With r2SCAN meta-GGA, we obtain for V2TaNbO8 (space group Pmm2) (remark: doubtful: it includes the strain energy of another functional's geometry) a mixing energy relative to VNbO4 and VTaO4 in the Pmma structure of -2.180 meV per atom.